First-principles data

BaMgSO (space group Cmcm, #63) / r2SCAN / electron band mass: 0.50 m0